{"compound": "elemental silicon (Si)", "space_group": "Fd-3m, no. 227", "system": "arsenic replacing silicon at the Shockley partial of 30° character, Burgers vector 1/6⟨112⟩, line along ⟨110⟩, glide plane (111), core structure: glide set, with its core atoms paired along the line, one defect per 15.4 Å of line", "method": "HSE06 on r²SCAN geometries", "remark": "the same calculation in r2SCAN missed its lab check", "binding energy to the dislocation in charge state +1 (positive = attractive) [eV]": 0.12}